Calculations on ordered Hf0.25Zr0.5Ti0.25O2 in P-42m with GGA-PBEsol yield a volume per atom of 10.7 Å³/atom.